- SrScGa₄ intermetallic in P6/mmm: DFT (r2SCAN) N(E_F) 0.28 per eV per atom
- lanthanum copper germanide La₄CuGe₈ in Pmm2: DFT (r2SCAN) N(E_F) 0.38 per eV per atom
- holmium zirconium nickel arsenide Ho₅Zr₃Ni₁₆As₁₂ in P-62m: DFT (r2SCAN) N(E_F) 0.49 per eV per atom
- indium tin antimonide In₂SnSb₃ in Cc: r2SCAN+rVV10 N(E_F) 0.33 per eV per atom
- La₂Ni₂Sn₃ intermetallic in Cmcm: DFT (r2SCAN) N(E_F) 0.47 per eV per atom
- CrFeNi₃ intermetallic in C2/m: DFT (r2SCAN) N(E_F) 0.84 per eV per atom
- NdCoC2 in Cc: DFT (r2SCAN) N(E_F) 0.16 per eV per atom
- PtGa₂Al intermetallic in Cmcm: DFT (r2SCAN) N(E_F) 0.26 per eV per atom